Computed values

Within r2SCAN shifted to the HSE06 gap, F₅Mg₄N (C2/m, no. 12) is found to have a refractive index n (λ → ∞) of 1.52, a high-frequency dielectric constant ε_∞ of 2.33, an index of refraction n for 589 nm light of 1.54, an optical birefringence (λ → ∞) of 0.023, a birefringence at a wavelength of 589 nm of 0.026 and a ν_d of 48.
Within r²SCAN, CuGd₃O₆ (P1̄, no. 2) is found to have an O 2p electron count per atom (filled states) of 4.9 and a barycentre of the filled part of the O 2p band referenced to the valence band edge E_v of -2.07 eV.
Within r2SCAN+rVV10, GaLa₃N (Imma, no. 74) is found to have a C_abs/V of a small sphere in water (400–700 nm) of 22 μm²/μm³ and a C_abs/V of a small sphere in water (700–1350 nm) of 4.4 μm²/μm³.
PRh₄Sn₃ (Pm, no. 6) was studied in r²SCAN, where its elastic modulus c46 equals -6.6 GPa.